At the PBEsol level, a neutral vacancy on the Zr sublattice (V_Zr) (13-fold site) in Zr6RhSb2 (P31m, #157) (27-atom simulation cell) shows a D(E) averaged from about 0.4 eV below to about 0.4 eV above E_F of 0.942 states/eV per atom. According to HSE06, neutral Ag on the Na site (Ag_Na) in NaAgC2 (P4/mmm, #123) (32-atom host supercell, chemical potentials taken from the elemental phases) (remark: doubtful: it includes the strain energy of another functional's geometry) has a formation energy E_f of 2.18 eV. At the PET-OMat-S (machine-learned potential) level, a neutral vacancy on the Ir sublattice (v_Ir) (site 1 of 3) in V2Ru3Ir3 (Pm, #6) (32-atom host supercell, chemical potentials taken from the elemental phases) shows a formation energy E_f of 2.67 eV. At the r²SCAN+rVV10 level, Sr2CoZnO2Se2 (Cm, #8) shows a calculated largest energy gap near the Fermi level of 1.310 eV and a calculated HOMO-LUMO gap of 1.310 eV.